We ran r2SCAN on intermetallic La₅ScAg₄ (space group P4/mmm) and found that its mean Bader atomic volume of lanthanum is 26.4 Å³, its mean Bader atomic volume of scandium is 29.5 Å³ and its mean Bader atomic volume of silver is 30.8 Å³.
We ran r²SCAN+rVV10 on BeAsBr (space group Cmcm) and found that its energy above hull (E_hull) is 26 meV/atom, its cohesive energy is 3.47 eV per atom and its ρ is 4.16 g cm⁻³.
When strontium bismuth sulfide (Sr₂Bi₂S₅) (space group P3̄m1) is calculated with r²SCAN+rVV10, the bulk modulus under hydrostatic loading is 37.9 GPa.
We ran r²SCAN+rVV10 on potassium silver hafnium chloride (KAg₂HfCl₈) (space group P1̄) and found that its occupied Cl 3p band centre relative to EF is -2.44 eV.
We ran r2SCAN on Ti4AuC2 (space group Cmcm) and found that its Re(ε) at 633 nm is 3.9 and its imaginary dielectric function ε2(633 nm) is 15.
We ran r²SCAN+U on francium cerium silver chloride (Fr₂CeAgCl₆) (space group Fm3̄m) and found that its cell volume per atom is 33 Å^3/atom.
We ran r2SCAN on yttrium silver antimonide (YAg₂Sb₂) (space group Cmcm) and found that its bare intraband plasma frequency ħω_p is 4.58 eV, its minimum principal-axis bare plasma energy ħω_p,min is 2.77 eV, its lowest plasmon energy is 13.12 eV, its solar energy absorption of an opaque layer is 43 %, its T_lum (film thickness 10 nm) is 30 % and its spectral extent of optical hyperbolicity is 0.00 eV.
When Dy2S3 (space group Pnma) is calculated with r2SCAN, the ⟨q_Bader⟩(Dy) is 1.95 e and the ⟨q_Bader⟩(S) is -1.30 e.